Calculated properties

DFT-PBEsol predicts that tetragonal YCr2Ge2 [No. 139] (constrained to the YCr2Si2 lattice) has a magnetic moment per atom of 0.0 μ_B/atom. r2SCAN+SOC predicts that trigonal CrCl6 [No. 162] (constrained to the MoCl6 lattice) has a magnetic moment per atom of 0.0 μ_B/atom. r2SCAN+rVV10 gives cubic CrCu7 [No. 225] a magnetic moment per atom of 0.5 μ_B/atom. DFT-PBEsol predicts that Fe3Pd [Cmmm] has a magnetic moment per atom of 2.0 μ_B/atom. DFT-HSE06 gives tetragonal SrMnSn [No. 129] (P = 1.5 GPa) a magnetic moment per atom of 0.0 μ_B/atom. DFT (LDA) predicts that tetragonal CaMnRuSi2 [No. 119] (spin spiral with a rotation angle of 120°) has a magnetic moment per atom of 0.0 μ_B/atom. BEEF-vdW predicts that orthorhombic MnFe6Co [No. 25] has a magnetic moment per atom of 2.3 μ_B/atom. DFT-PBEsol predicts that rhombohedral FeCoPt5 [No. 160] (uniaxial strain ∥ [0001]: +1%) has a magnetic moment per atom of 0.9 μ_B/atom. PBEsol+SOC gives hexagonal Nb2Fe3Co [No. 194] (P = 12 GPa) a magnetic moment per atom of 0.3 μ_B/atom. DFT-HSE06 gives CsOsF6 [R-3m] (-0.5% uniaxial strain along [1-100]) a magnetic moment per atom of 0.4 μ_B/atom. DFT-r2SCAN predicts that tetragonal CrRhPtPd [No. 99] has a magnetic moment per atom of 0.0 μ_B/atom. DFT-HSE06 gives monoclinic MnCo2Pt5Ni2 [No. 10] (remark: doubtful: the cell isn't fully relaxed) a magnetic moment per atom of 1.3 μ_B/atom. DFT-HSE06 predicts that hexagonal NbMnAl [No. 194] (↑↓↑↓ spin stacking of (0001) planes) has a magnetic moment per atom of 0.0 μ_B/atom. rMS-RPBEl predicts that tetragonal MnSnGe [No. 107] (spin-parallel state) has a magnetic moment per atom of 0.9 μ_B/atom. DFT-PBEsol predicts that C15 LaFe2 has a magnetic moment per atom of 1.1 μ_B/atom. When Mn3Ge (I4/mmm) is measured, the saturation moment per atom is 0.23 μB (D0_22, 298 K, composition Mn3.4Ge). LDA (VWN) gives tetragonal Mn3Ge [No. 139] a magnetic moment per atom of 0.2 μ_B/atom.